Simulation summary

## clean Ru(0001), reaction HfCp(NMe2)3 → C11H22HfN3* + H* (by C-H scission; HfCp(NMe2)3 = (cyclopentadienyl)tris(dimethylamido)hafnium) at a full inhibitor layer of butyltrihydroxysilane (bound by Si(nBu)(OH)3 → SiC4H11O3* + ½ H2; 5.1 per nm²), less one molecule per cell,, slab cell with a surface area of 1.57 nm²
rev-vdW-DF2//r2SCAN+rVV10 results
remark: not checked against measurements; a higher saddle may lie on the way; an unconfirmed saddle; the reference layer relaxed to a lower form
transition-state energy (relative to the separated reactants): 2.43 eV
activation barrier (from the adsorbed state): 3.04 eV
shift of the transition-state energy by the inhibitor (inhibited less uninhibited surface, each at its best site): 4.76 eV

## a-HfO₂ (6.7 OH/nm²), reaction [C4H9S]* + HfCpCl3 → Cl* + [C4H9S]Hf(C5H5)Cl2 (HfCpCl3 = trichloro(cyclopentadienyl)hafnium) at a full inhibitor layer of butanethiol (bound by BuSH + OH* → C4H9S* + H2O; 3.3 per nm²), less one molecule per cell,, slab cell with a surface area of 1.19 nm²
HSE06-D3(BJ)//r2SCAN+rVV10 results
remark: not checked against measurements; an unconfirmed saddle; one patch of a glass that a learned potential made
transition-state energy (relative to the separated reactants): -0.53 eV
activation barrier (from the adsorbed state): 1.14 eV

## Co native oxide surface model: wurtzite CoO(0001), 5.7 OH/nm², all bridging, reaction O-H* + HfCp(NMe2)3 → O-Hf(NMe2)3* + CpH (HfCp(NMe2)3 = (cyclopentadienyl)tris(dimethylamido)hafnium), slab cell with a surface area of 1.40 nm²
optB88-vdW//r2SCAN+rVV10 results
remark: r2SCAN+rVV10 missed its lab check on barriers; a higher saddle may lie on the way; a lower path may exist; this method nearly closes the oxide's gap
transition-state energy (relative to the separated reactants): -0.86 eV

## clean Cu(111), reaction Ru(tmm)(CO)3 → Ru(tmm)(CO)2* + CO* (Ru(tmm)(CO)3 = tricarbonyl(trimethylenemethane)ruthenium) at a full inhibitor layer of butyl(dimethylamino)dimethylsilane (bound by SiMe2(nBu)(NMe2) → SiC8H20N* + ½ H2; 1.3 per nm²), less one molecule per cell,, slab cell with a surface area of 1.48 nm²
optB88-vdW//r2SCAN+rVV10 results
remark: not checked against measurements
transition-state energy (relative to the separated reactants): -0.14 eV
activation barrier (from the adsorbed state): 0.50 eV
shift of the transition-state energy by the inhibitor (inhibited less uninhibited surface, each at its best site): -0.10 eV
reaction energy (from the separated reactants to the adsorbed products): -1.21 eV

## bare TiN(100), reaction Mo(CO)6 → Mo(CO)5* + CO* at a full inhibitor layer of 1,3-dimethylimidazol-2-ylidene (bound by IMe → C5H7N2* + ½ H2; 3.4 per nm²), 1.78 nm² cell
optB88-vdW//r2SCAN+rVV10 results
remark: not checked against measurements; an unconfirmed saddle; its electronic state is in doubt
transition-state energy (relative to the separated reactants): -0.40 eV
shift of the transition-state energy by the inhibitor (inhibited less uninhibited surface, each at its best site): 0.42 eV

## clean W(110), reaction HfCp2Cl2 → C10H9Cl2Hf* + H* (by C-H scission; HfCp2Cl2 = dichlorobis(cyclopentadienyl)hafnium) at a full inhibitor layer of aniline (bound by aniline → C6H6N* + ½ H2; 2.7 per nm²), less one molecule per cell,, slab cell with a surface area of 1.48 nm²
optB88-vdW//r2SCAN+rVV10 results
remark: not checked against measurements
transition-state energy (relative to the separated reactants): -0.66 eV
activation barrier (from the adsorbed state): 0.48 eV
shift of the transition-state energy by the inhibitor (inhibited less uninhibited surface, each at its best site): 0.88 eV
reaction energy (from the separated reactants to the adsorbed products): -1.50 eV

## a-SiO₂ (4.1 OH/nm²), reaction O-H* + CoCp(CO)2 → O-Co(CO)2* + CpH (CoCp(CO)2 = dicarbonyl(cyclopentadienyl)cobalt) at a full inhibitor layer of acetic acid (bound by AcOH + OH* → C2H3O2* + H2O; 3.4 per nm²), slab cell with a surface area of 1.45 nm²
rev-vdW-DF2//r2SCAN+rVV10 results
remark: not checked against measurements; from a constrained structure, not a true saddle; one patch of a glass that a learned potential made; the slab has a lower form
transition-state energy (relative to the separated reactants): 2.24 eV
activation barrier (from the adsorbed state): 2.80 eV
shift of the transition-state energy by the inhibitor (inhibited less uninhibited surface, each at its best site): 1.09 eV

## a-Al₂O₃ (7.2 OH/nm²), reaction O-[C8H11O2Si]* + MoCl5 → O-MoCl4* + [C8H11O2Si]Cl at a full inhibitor layer of trimethoxy(phenyl)silane (bound by SiPh(OMe)3 + H* → SiC8H11O2* + CH4O; 1.8 per nm²), less one molecule per cell,, slab cell with a surface area of 1.11 nm²
optB88-vdW//r2SCAN+rVV10 results
remark: not checked against measurements; an unconfirmed saddle; one patch of a glass that a learned potential made; the slab has a lower form
transition-state energy (relative to the separated reactants): -0.49 eV
activation barrier (from the adsorbed state): 1.23 eV

## clean NiSi(010) facet (space group No. 62 in the Pnma setting, shortest lattice vector b), reaction Hf(NMe2)4 → C8H23HfN4* + H* (by C-H scission; Hf(NMe2)4 = tetrakis(dimethylamido)hafnium) at a full inhibitor layer of aniline (bound by aniline → C6H6N* + H*; 2.7 per nm²), less one molecule per cell,, slab cell with a surface area of 1.13 nm²
r2SCAN+rVV10 results
remark: not checked against measurements; an unconfirmed saddle; the slab has a lower form
transition-state energy (relative to the separated reactants): -0.03 eV
activation barrier (from the adsorbed state): 1.13 eV
shift of the transition-state energy by the inhibitor (inhibited less uninhibited surface, each at its best site): 2.40 eV

## hexagonal-phase La₂O₃(0001) hydroxylated to 10.0 OH groups/nm², reaction MoO2Cl2 → MoO2Cl* + Cl* at a full inhibitor layer of aniline (bound by aniline + OH* → C6H6N* + H2O; 3.3 per nm²), less one molecule per cell,, slab cell with a surface area of 1.20 nm²
HSE06-D3(BJ)//r2SCAN+rVV10 results
remark: not checked against measurements; from a constrained structure, not a true saddle; the slab has a lower form; the surface has many forms, and lower ones may exist
transition-state energy (relative to the separated reactants): -1.48 eV
activation barrier (from the adsorbed state): 0.24 eV
shift of the transition-state energy by the inhibitor (inhibited less uninhibited surface, each at its best site): 1.75 eV

## amorphous Si3N4 with 4.3 NH2 and 4.3 NH per nm², carrying the product of RuCpEt(CO)2 → RuC9H10O2* (with new covalent bonds), reaction Ru(C5H5)Et(CO)2* + H2 → RuH(C5H5)(CO)2* + C2H6, slab cell with a surface area of 1.16 nm²
optB88-vdW//r2SCAN+rVV10 results
remark: not checked against measurements; a higher saddle may lie on the way; an approximate top, which may be no true saddle; its edge-sharing tetrahedra may be unusually reactive; one patch of a glass that a learned potential made; the reference surface relaxed to a lower form; the slab has a lower form
transition-state energy (relative to the separated reactants): 1.72 eV

## amorphous MoO₃ with an OH density of 4.1 nm⁻², as a model of native Mo oxide, reaction [C2H3O2]* + MoO2Cl2 → Cl* + [C2H3O2]MoO2Cl* at a full inhibitor layer of acetic acid (bound by AcOH + OH* → C2H3O2* + H2O; 4.1 per nm²), slab cell with a surface area of 1.46 nm²
optB88-vdW//r2SCAN+rVV10 results
remark: not checked against measurements; a structure isn't fully relaxed; from a constrained structure, not a true saddle; one patch of a glass that a learned potential made; the reference layer relaxed to a lower form
transition-state energy (relative to the separated reactants): 0.07 eV
activation barrier (from the adsorbed state): 0.87 eV

## clean Mo(110), reaction MoO2Cl2 → MoO2Cl* + Cl* at a full inhibitor layer of octylphosphonic acid (bound by OctPO3H2 → PC8H18O3* + ½ H2; 5.9 per nm²), slab cell with a surface area of 1.54 nm²
r2SCAN+rVV10 results
remark: not checked against measurements; its electronic state is in doubt; the inhibitors move aside, over an unknown barrier; the top may be a constrained point on the way into the layer
transition-state energy (relative to the separated reactants): 5.79 eV

## hydroxylated w-ZnO(0001) with 5.6 bridging OH nm⁻², reaction O-H* + HfCp(NMe2)3 → O-Hf(C5H5)(NMe2)2* + HNMe2 (HfCp(NMe2)3 = (cyclopentadienyl)tris(dimethylamido)hafnium), slab cell with a surface area of 1.08 nm²
r2SCAN+rVV10 results
remark: this method missed its lab check on barriers; a lower path may exist; other bonds change too; the polar slab has an unscreened field
transition-state energy (relative to the separated reactants): -2.19 eV